First-principles data

rev-vdW-DF2 gives the surface reaction RuCl(ads) → Ru(ads) + Cl(ads) on Al-terminated RuAl(100) a transition-state Ru–Cl bond length for the bond being broken of 3.09 Å, an imaginary frequency of the transition state (magnitude, rigid slab) of 88 cm⁻¹, a net charge on the adsorbate at the saddle point (Bader partitioning) of -2.64 e and a ΔZPE‡ (forward) of -0.02 eV. rev-vdW-DF2 predicts that the reaction RuCl* + H* → Ru* + HCl* on Ru/Si-terminated CsCl-type RuSi(110) has a transition-state Ru–Cl bond length for the bond being broken of 4.37 Å, a transition-state Cl–H distance for the bond being formed of 1.32 Å, an imaginary frequency of the transition state (magnitude, rigid slab) of 18 cm⁻¹, a net charge on the adsorbate at the saddle point (Bader partitioning) of -0.70 e and a ΔZPE‡ (forward) of -0.01 eV.